formula; space group; case; functional; result
ZnGaAlO4; Imma; -; PBEsol; Γ-point frequency of the computational cell's topmost phonon branch 715.0 cm⁻¹
Ca3RhSn3; C2/m; (001) surface, 14.2 Å film; r2SCAN; mean density of states in a window of roughly ±0.2 eV centred on EF 0.513 states/eV per atom
OsSr₂H₆; Fm3̄m; (110) facet, 5.3 Å slab; AM05; IP 3.32 eV
AlHfC₂; P4/mmm; (110) facet, 13.5 Å slab; PBEsol; surface energy σ 1.44 J m-2